AlN, As replacing Al (As_Al), charge -3, spin 1/2, about C1 symmetry, nucleus: Al with 4 N at 1.86 to 1.90 Å, 4.8 Å from the atom with the most spin by PBEsol on HSE06 geometries (remark: this charge is never the stable one; the isotropic part lacks core polarization) → isotropic ²⁷Al hyperfine coupling a 18.5 MHz, axial ²⁷Al hyperfine coupling b (A∥ = a + 2b) 1.48 MHz
alpha-Al2O3, Cu in an interstitial position (Cu_i), charge 0, spin 1/2, about C1 symmetry, nucleus: Al with 5 O at 1.79 to 2.21 Å and 1 Cu at 2.12 Å, with the most spin by DD-PBE0 on HSE06 geometries (remark: this charge is never the stable one; the isotropic part lacks core polarization) → isotropic ²⁷Al hyperfine coupling a 1244 MHz, axial ²⁷Al hyperfine coupling b (A∥ = a + 2b) 32.4 MHz
orthorhombic Si2N2O [Cmc21], H–Al complex (H_i–Al_Si), charge -1, spin 1/2, about C1 symmetry, nucleus: Al with 1 O at 1.71 Å and 3 N at 1.83 to 1.84 Å, part of the defect, 3.29 Å from the atom with the most spin by r²SCAN on HSE06 geometries (remark: this charge is never the stable one; the isotropic part lacks core polarization) → isotropic ²⁷Al hyperfine coupling a -1.66 MHz, axial ²⁷Al hyperfine coupling b (A∥ = a + 2b) 0.47 MHz
monoclinic Ga2O3, vacancy–Al complex (V_Ga–Al_Ga), charge -1, spin 1, on the Ga site with 4 O at a mean 1.84 Å and the Ga site with 4 O at a mean 1.84 Å, about C2h symmetry, nucleus: Al with 6 O at 1.91 to 1.98 Å, part of the defect, 3.73 Å from the atom with the most spin by PBEsol on HSE06 geometries (remark: the isotropic part lacks core polarization) → isotropic ²⁷Al hyperfine coupling a -3.48 MHz, axial ²⁷Al hyperfine coupling b (A∥ = a + 2b) 0.34 MHz